Simulation summary

With HSE06, we obtain for K2NaAg2Cl7 (space group I4/mmm) a theoretical band gap of 0.0 eV. With HSE06, we obtain for RbBrF6 (space group R-3m) a theoretical band gap of 5.2 eV. With r²SCAN, we obtain for La3Pd3Zn8 (space group Immm) an absorption of a small sphere in water (400 to 700 nm) of 20 μm²/μm³ and an absorption of a small sphere in water (700 to 1350 nm) of 4.8 μm²/μm³. Calculations on Ti3Zn2Al2 (space group Immm) with r²SCAN yield a magnetic moment of 0.0 μB per atom. With r²SCAN, we obtain for CrCoRuGa (space group F-43m) an electrons per atom (filled shells, Ga 4s) of 1.2, a band centre from the Fermi level (filled shells, Ga 4s) of -7.50 eV, an electrons per atom (filled shells, Ga 4p) of 2.4 and a band centre from the Fermi level (filled shells, Ga 4p) of -3.90 eV. With r2SCAN+rVV10, we obtain for Rb2AgPS4 (space group P-1) an elastic constant (C24) of -1.3 GPa, an elastic constant (C25) of -2.1 GPa, an elastic constant (C26) of -7.1 GPa, an elastic constant (C34) of -0.2 GPa, an elastic constant (C35) of -4.0 GPa and an elastic constant (C36) of 2.4 GPa. With r2SCAN+U, we obtain for CrF3 (space group P4/mbm) an electrons per atom (filled shells, Cr 3d) of 3.8, a band centre from the valence band top (filled shells, Cr 3d) of -2.12 eV, an electrons per atom (filled shells, F 2p) of 5.6 and a band centre from the valence band top (filled shells, F 2p) of -3.73 eV. Calculations on Gd2RuOsP2O2 (space group P-4m2) with r²SCAN yield a formation energy of -2.1 eV per atom. Calculations on K3Tl3NiBr8 (space group R-3m) with HSE06 yield a theoretical least direct gap of 3.21 eV and a theoretical band gap with spin-orbit coupling of 3.06 eV. Calculations on PbSbF7 (space group P-1) with r2SCAN with spin–orbit coupling yield a r2SCAN gap with the coupling of 4.55 eV. Calculations on HfVSe4 (space group C2/m) with r2SCAN+rVV10 yield a log moment slope with log volume of 0.17 and a hydrostatic bulk modulus of 29.8 GPa. With r2SCAN+rVV10, we obtain for C12H24Br8Fe2N24Zn (space group P-3) a mean Bader charge (Zn) of 1.35 e, a mean Bader charge (Fe) of 1.36 e, a mean Bader charge (C) of 0.71 e, a mean Bader charge (N) of -0.46 e, a mean Bader charge (H) of 0.12 e and a mean Bader charge (Br) of -0.54 e.